Calculated properties

Calculations on Ho2MgGeO6 (Pca21) with HSE (remark: 4f moments left out) yield a net magnetic moment of 0.0 μB per atom.

Calculations on Pa2N3F (P42/mcm) with r²SCAN yield a net magnetic moment of 0.0 μB per atom.

Calculations on AgIrO3 (Pmma) with r²SCANh yield a net magnetic moment of 0.0 μB per atom.

With DFT-LDA, we obtain for LuIr3Ge2 (Imma) a net magnetic moment of 0.0 μB per atom.

Calculations on skutterudite FeSb3 with r²SCAN yield a net magnetic moment of 0.0 μB per atom.

Calculations on HfSi5N8 (C2/m) with HSE yield a net magnetic moment of 0.0 μB per atom.

With r²SCAN, we obtain for YNb3O6 (R-3c) a net magnetic moment of 0.0 μB per atom.

With r²SCAN, we obtain for Ti20Si5B32 (P-62m) a net magnetic moment of 0.0 μB per atom.